{"formula": "tetragonal Sc₂PtAl intermetallic", "sg": "P4/mmm, #123", "xc": "r²SCAN", "states at Fermi level with spin-orbit coupling [per eV per atom]": 0.34, "cohesive energy with spin-orbit coupling [eV/atom]": 5.09}
{"formula": "tetragonal K₂WF₆ (potassium tungsten fluoride)", "sg": "P4₂/mnm, #136", "xc": "r²SCAN+U shifted to the HSE06 gap", "calculated onset above band gap [eV]": 4.18, "onset of direct absorption at 10 per μm [eV]": 6.40, "direct absorption at 589 nm [per μm]": 0.00, "efficiency of an ideal solar cell 0.5 μm thick by direct absorption [%]": 0.3}